Within r2SCAN meta-GGA, a Zn atom (neighbours O at 1.85, 1.88, 1.92 and 2.47 Å; nearest metal Ga at 2.94 Å; 3.18 Å from the defect) at interstitial H (charge +1; as a hydroxyl; nearest metals Ga at 2.4 Å, In at 2.7 Å, Zn at 2.9 Å, In at 2.9 Å and Zn at 3.2 Å) in low-density non-crystalline InGaZnO4 (mass density 4.75 g/cm³) (remark: not checked against measurements; a learned potential made the glass; without the cell's charged background, about 0.2 eV higher per unit of positive charge; with the core hole its sign may differ) is found to have an initial-state Zn 1s core-level shift (CLS) from the mean Zn binding energy in the defect-free film of 0.60 eV and an initial-state ΔBE(Zn 1s) vs. the same atom without the defect of 0.89 eV.